First-principles data

Within r2SCAN, rhombohedral PbZn6Te7 in R3m is found to have an average electron effective mass of 0.92 m₀. C6H8O4 in P1 (at 4 GPa) was studied in LDA (remark: doubtful: the cell's symmetry or starting geometry may have kept it from a lower structure), where its average electron effective mass equals 2.42 m₀. tetragonal GeS2 in P42/nmc was studied in r2SCAN, where its average electron effective mass equals 0.26 m₀. orthorhombic Zn3SSeTe in Imm2 (uniaxially strained by +1.5% along [010]) was studied in vdW-DF, where its average electron effective mass equals 0.12 m₀. Within r²SCAN+D3(BJ), H5NCl2 in Imm2 (+1.8% shear strain between [010] and [001]) is found to have an average electron effective mass of 0.46 m₀. orthorhombic Pb4SSeTe2 in Imm2 was studied in r2SCAN, where its average electron effective mass equals 0.29 m₀. Within MGGAC, n-butane (C4H10) (under biaxial strain of -3.6% in the (001) plane) is found to have an average electron effective mass of 2.22 m₀. Within vdW-DF2, tetragonal Na2AlBSe4 in I-4 is found to have an average electron effective mass of 0.23 m₀. Within PBEsol, tetragonal Hg2Zn5S7 in I-4m2 (under biaxial strain of -3% in the (001) plane) is found to have an average electron effective mass of 0.13 m₀. LaLuO3 in P3m1 (-0.8% biaxial strain in the (11-20) plane) was studied in r2SCAN, where its average electron effective mass equals 1.16 m₀. Within HSE06, KBrI6 in R-3m is found to have an average electron effective mass of 0.23 m₀. Within PBEsol, orthorhombic Pb2GeS3 in Amm2 is found to have an average electron effective mass of 0.20 m₀. triclinic C4Br4S3 in P-1 was studied in r²SCAN+D3(BJ), where its average electron effective mass equals 1.50 m₀. Within revTPSS, WMoSeTe3 in P-6m2 is found to have an average electron effective mass of 0.43 m₀. Measurements on unstrained BaO (phase not stated) find an electron mass of 0.59 m_e (600 K, Hall mobility). Within r2SCAN, NiAs-type BaO in P63/mmc (-3% biaxial strain in the (10-10) plane, other dimensions held) (remark: doubtful) is found to have an average electron effective mass of 0.54 m₀. trigonal Ba3SrPb2O6 in P-3m1 was studied in PBEsol, where its average electron effective mass equals 0.53 m₀. Within r2SCAN, rhombohedral Ca4MgTe5 in R-3m (at p = 3 GPa) is found to have an average electron effective mass of 0.37 m₀. Within HSE06, orthorhombic Li3NbS2Se2 in Cmm2 (under biaxial strain of -1.6% in the (100) plane) (remark: doubtful) is found to have an average electron effective mass of 1.64 m₀. Within rVV10, monoclinic CCl3F3Ge in C2/m (remark: doubtful) is found to have an average electron effective mass of 2.02 m₀. Within EV93, Ba3In2O5Se in P4/mmm is found to have an average electron effective mass of 0.22 m₀. tetragonal Sr2IrH5 in I4mm was studied in r2SCAN (remark: doubtful), where its average electron effective mass equals 0.95 m₀. monoclinic W3Se3S2Te in Cm (+4.5% shear deformation between [100] and [010]) was studied in rev-vdW-DF2, where its average electron effective mass equals 0.61 m₀. Within rVV10, GaSF in P3m1 (at 0.5 GPa) is found to have an average electron effective mass of 0.26 m₀. Within PBEsol, monoclinic Zn2Sn2P3Sb in C2 (remark: doubtful: the gap is so narrow that the bands may be inverted) is found to have an average electron effective mass of 0.04 m₀. orthorhombic Ag3AsS4 in Pmn21 (at p = 0.5 GPa) was studied in r2SCAN, where its average electron effective mass equals 0.20 m₀. monoclinic Ba2SiSe2S2 in P21/m was studied in r2SCAN, where its average electron effective mass equals 0.58 m₀. rhombohedral Cu3AsSe3 in R3c was studied in PBEsol (remark: doubtful: the gap is so narrow that the bands may be inverted), where its average electron effective mass equals 0.34 m₀. Within optB88-vdW, orthorhombic Cd2Mg3S3Se2 in Imm2 (ε_biax = +1.6% in the (010) plane, all other strains zero) is found to have an average electron effective mass of 0.19 m₀. Within r²SCAN+rVV10+SOC, monoclinic C14H24Sn2 in C2/m (remark: doubtful) is found to have an average electron effective mass of 2.50 m₀. hexagonal LuHI2 in P63/mmc was studied in r²SCAN-L, where its average electron effective mass equals 0.67 m₀. Within LDA, C2H8ClN5O in P-1 (-4.5% uniaxial strain along [001], other dimensions held) (remark: doubtful) is found to have an average electron effective mass of 5.65 m₀. Within r2SCAN, tetragonal YScIn2N4 in I-4m2 (in the YScGa2N4 lattice) is found to have an average electron effective mass of 0.56 m₀.